Calculated properties

GaZn₃Rh₄ in I4/mmm / r²SCAN / second-order elastic constant C11: 337 GPa / second-order elastic constant C12: 112 GPa / second-order elastic constant C13: 156 GPa / second-order elastic constant C33: 290 GPa / second-order elastic constant C44: 112 GPa / second-order elastic constant C66: 67.6 GPa